When the reaction O-H* + RuCpEt(CO)2 → O-Ru(C5H5)(CO)2* + C2H6 (first ligand exchange) on α-cristobalite SiO2(101) terminated by 4.9 non-geminal single silanol groups per nm² (slab model with a 1.63 nm² lateral cell) is calculated with r2SCAN+rVV10, the zero-point correction to the activation barrier (from the adsorbed state) is -0.14 eV, the zero-point correction to the transition-state energy (relative to the separated reactants) is -0.14 eV, the zero-point correction to the adsorption energy before reaction is 0.00 eV and the zero-point correction to the reaction energy (from the separated reactants to the separated products) is -0.04 eV. When the etch step (*Si)3SiF + HF(g) + H2O(g) → (*Si)2SiF2 + *SiH + H2O(g) (HF breaking the Si-Si back bond, with H2O as the proton's relay) on Si(111):H with one H per top Si (periodic surface cell, 1.15 nm² in area) is calculated with r2SCAN+rVV10 (remark: other bonds change too), the zero-point correction to the activation barrier (from the adsorbed state) is -0.13 eV, the zero-point correction to the transition-state energy (relative to the separated reactants) is 0.03 eV and the zero-point correction to the reaction energy (from the separated reactants to the separated products) is 0.03 eV. When the reaction Si2H6(g) → Si2H5* + H* (dissociative adsorption) at the two atoms of one dimer (bare Ge and bare Ge) on clean 2×1 two-atomic-layer Ge film on Si(001) (slab model with a 2.36 nm² lateral cell) is calculated with r2SCAN+rVV10, the zero-point correction to the activation barrier (from the adsorbed state) is -0.04 eV, the zero-point correction to the transition-state energy (relative to the separated reactants) is -0.03 eV, the zero-point correction to the adsorption energy before reaction is 0.01 eV and the zero-point correction to the reaction energy (from the separated reactants to the product) is 0.01 eV.